Computed values

WHgO3F2 (P21/m, No. 11) by r2SCAN => electron DOS effective mass 2.2 m₀, conduction-band effective DOS at room temperature 8.4e+19 per cm³, energy difference between the first and second conduction bands 0.03 eV, hole mass 4.1 m₀, DOS effective mass m*_DOS (holes) 5.0 m₀, effective valence band density of states (300 K) 2.8e+20 per cm³
HfAg3TlS4 (P-43m, No. 215) by r2SCAN+rVV10 shifted to the HSE06 gap => refractive index in the long-wavelength limit 2.34, optical dielectric constant 5.47, real part of the complex refractive index at 589 nm 2.47, Abbe no. 14, optical absorption edge at 1 μm⁻¹ (direct transitions only) 3.58 eV, theoretical absorption threshold measured from the band-gap energy 0.62 eV
VOF2 (P1, No. 1) by r2SCAN+U => total magnetic moment per atom 0.00 μB/atom
CrKRbO4 (P21/m, No. 11) by r2SCAN => Rb 4p PDOS per atom integrated over occupied states 6.0, rubidium 4p band centre (filled states only, valence band top at zero) -8.43 eV, K 3p PDOS per atom integrated over occupied states 6.0, potassium 3p band centre (filled states only, valence band top at zero) -11.15 eV, Cr 3d PDOS per atom integrated over occupied states 3.9, chromium 3d band centre (filled states only, valence band top at zero) -3.22 eV
La4RhPS2 (P2/m) by r2SCAN+rVV10 => Im ε_inter at ħω = 0.5 eV 29, Im ε_inter at ħω = 0.75 eV 18, Im ε_inter at ħω = 1 eV 8.5, Im ε_inter at ħω = 1.25 eV 4.7, Im ε_inter at ħω = 1.5 eV 5.8, Im ε_inter at ħω = 2 eV 8.4
La2ZnPtO6 (C2/m) by r2SCAN => energy offset between the first and second valence bands 0.48 eV
TaZrC (P3m1, No. 156) by r2SCAN => L* (CIELAB colour) 74, a* coordinate in CIELAB color space 0.00, CIE b* 5, colour coordinate C* (CIELAB) 5
Pd5CrAs (P4/mmm, No. 123) by r2SCAN => As 4p PDOS per atom integrated over occupied states 3.4, DOS-weighted average of E − E_F over occupied As 4p states -5.08 eV